Simulation summary

HSE06 gives monoclinic Al4N3P [Pm] (under biaxial strain of -1.5% in the (001) plane) a wavenumber of the lowest-lying optical phonon at the Brillouin zone centre (negative if imaginary) of 160.7 1/cm.
HSE06 predicts that rhombohedral MoHf2S6 [R-3] has a DOS near E_F (about ±0.2 eV) of 0.268 states/eV per atom, a spin polarization P close to the Fermi level of 99.91 % and a maximum atom-resolved spin moment of 1.646 μB.
PBEsol gives orthorhombic Ta2Nb2AsN3 [Pmm2] (under biaxial strain of -1.6% in the (001) plane) a DOS near E_F (about ±0.2 eV) of 0.229 states/eV per atom, a strain energy E_s of 11.76 meV atom⁻¹ and an average of the two in-plane principal stresses (tension taken as positive) of -9.513 GPa.
r2SCAN gives orthorhombic NaPtPS2O2 [Ima2] a heat of formation of -1.18 eV atom⁻¹.
r²SCAN+SOC predicts that tetragonal CaLa2Cd3 [P4/mmm] has a DOS near E_F (about ±0.2 eV) of 0.907 states/eV per atom.
optB88-vdW gives TiHf2 [Cmmm] a DOS near E_F (about ±0.2 eV) of 1.890 states/eV per atom.
PET-OMat-S (machine-learned potential) gives hexagonal SrPdAs [P63/mmc] a heat of formation of -0.96 eV atom⁻¹.
AM05 gives orthorhombic Li2GeSe2Te [Imm2] (under biaxial strain of -1.5% in the (001) plane) a computed E_gap of 1.06 eV.
HSE06 predicts that K2NiF4-type Rb2MgF4 [I4/mmm] (+2% uniaxial strain along [100]) has a computed E_gap of 8.40 eV.
DSH predicts that tetragonal CdZn2S3 [I-4m2] (under biaxial strain of +3% in the (001) plane) has a computed lowest direct bandgap of 3.122 eV.
HISS gives trigonal ZrSn2S5Se [P3m1] a computed lowest direct bandgap of 2.230 eV.
r2SCAN predicts that cubic MnSn [P213] has a wavenumber of the lowest-lying optical phonon at the Brillouin zone centre (negative if imaginary) of 50.27 1/cm.
PBEsol predicts that tetragonal Sc2NbVSi2 [P-4m2] has a mean atomic volume of 17.1 Å³/atom.
HSEsol gives InGa4PSb4 [R3m] a mean atomic volume of 27.5 Å³/atom.
HSE06 gives Hf3TiCN3 [Pmmm] a DOS near E_F (about ±0.2 eV) of 0.256 states/eV per atom.
r2SCAN predicts that monoclinic Mg4ZnSSeTe3 [Cm] has a wavenumber of the lowest-lying optical phonon at the Brillouin zone centre (negative if imaginary) of 49.03 1/cm.
HISS gives Ca2Pd2Sn [Immm] a DOS near E_F (about ±0.2 eV) of 0.347 states/eV per atom.
PBEsol predicts that monoclinic KO2Cl [C2/c] (remark: doubtful) has a hole effective mass (harmonic mean over directions) of 4.222 m_0.
PET-OMat-S (machine-learned potential) predicts that cubic LuZn2In [Fm-3m] (remark: without LO-TO splitting) has an ω_max(Γ) of 145 1/cm.
BEEF-vdW gives WNi6In [P4/mmm] a mean atomic volume of 12.7 Å³/atom.
PBEsol gives orthorhombic ScZr4Mg [Cmmm] (remark: without LO-TO splitting) an ω_max(Γ) of 263 1/cm.
PET-MAD-S 1.6+D3(BJ) (machine-learned potential) gives orthorhombic K2MgH3F [Immm] a bulk modulus of 30 GPa.
PBEsol predicts that Mo4SiCN2 [Pmm2] has a Debye temperature from elastic constants of 664.4 K.
MACE-MPA-0 (machine-learned potential) gives tetragonal Ti4ZrN4 [I4/m] (under biaxial strain of -1.5% in the (001) plane) (remark: without LO-TO splitting) an ω_max(Γ) of 578 1/cm.